Computed values

formula, theory, remark, result
"GaN/Ga0.4375Al0.5625N heterojunction, strained to Al0.8125Ga0.1875N (0001)", HSE06+SOC, this method failed a lab check: barrier for holes, valence-band offset (first layer minus the second layer) 0.519 eV
"Ga0.5625In0.4375Sb/MgTe heterojunction, strained to CdSe0.25Te0.75 (110)", HSE06+SOC, a layer has next to no gap, valence-band offset (first layer minus the second layer) 1.635 eV; calculated Eg(first layer) -0.078 eV; calculated Eg(second layer) 3.019 eV